DFT results

## bare hexagonal La2O3(0001), Br atom (bonded to 2 La of the surface; accepting an H bond from O) of reacted HBr (split into Br (on La) and H (on O)), coverage 0.83 per nm²
r2SCAN+rVV10 results
remark: other products may be lower
closest Br–La contact distance to the surface: 3.15 angstrom
Br-La bond length to surface (max): 3.19 angstrom
H···acceptor distance of the hydrogen bond accepted from O: 2.57 angstrom
height above the topmost non-hydrogen atom of the adsorbate-free surface: 1.9 angstrom